{"formula": "W2Ag", "sg": "P-3m1", "xc": "GGA-PBE", "length of lattice vector a [Å]": 4.629, "unit-cell parameter c [Å]": 2.666, "crystal density [g/cc]": 15.96, "⟨dNN⟩ [Å]": 2.666, "shortest nearest-neighbor distance [Å]": 2.666}
{"formula": "Si2CGe", "sg": "P3m1", "case": "(11-20)-oriented surface, 8.5 Å film", "xc": "GGA-PBEsol", "surface energy per unit area [J m-2]": 0.38}
{"formula": "ZnO", "case": "(10-10)-oriented surface, 11.2 Å film", "xc": "rigid-ion Morse (force field)", "surface energy per unit area [J m-2]": 1.22}
{"formula": "Pb4SnTe5", "sg": "R-3m", "case": "(11-20)-oriented surface, 4.5 Å film", "measured": "Pb0.8Sn0.2Te (alloy, Fm-3m): band gap = 0.21 eV (300 K, p-type, near-surface region, from extrapolation of capacitance curve, electrolyte capacitance-voltage)", "xc": "HSE", "calculated smallest direct gap [eV]": 1.574}
{"formula": "ordered AlP0.6As0.4", "sg": "Imm2", "case": "(1 0 0)-oriented surface, 3.9 Å film", "xc": "HSEsol", "CBM depth below vacuum [eV]": 3.58}
{"formula": "Zr2AlRu3", "sg": "P-3m1", "xc": "r²SCAN", "DOS within ~0.4 eV of EF [states/eV per atom]": 0.359}
{"formula": "Sb2Te3", "sg": "R-3m", "measured": "formation enthalpy = -13.9 kcal/mol (298 K, EMF)", "xc": "SevenNet-0+D3(BJ) (machine-learned potential)", "ΔEf [eV per atom]": -0.15}
{"formula": "Sc4InN5", "sg": "C2/m", "xc": "r²SCAN", "hole conductivity effective mass (directional harmonic mean) [mₑ]": 0.546}
{"formula": "IrMn", "sg": "P4/mmm", "case": "(1 1 0)-oriented surface, 9.2 Å film", "xc": "LDA", "remark": "doubtful", "net spin moment [μB/atom]": 0.98}
{"formula": "Zr2AlN MAX phase", "case": "(10-10)-oriented surface, 11.3 Å film", "xc": "GGA-PBEsol", "DOS within ~0.2 eV of EF [states/eV per atom]": 0.663}
{"formula": "ordered Nb0.5Ta0.5C", "sg": "P4/mmm", "case": "(1 1 0)-oriented surface, 8.9 Å film", "xc": "GGA-PBEsol", "DOS within ~0.2 eV of EF [states/eV per atom]": 0.423}
{"formula": "In4CN3", "sg": "Pm-3m", "xc": "GGA-PBEsol", "DOS within ~0.4 eV of EF [states/eV per atom]": 0.322}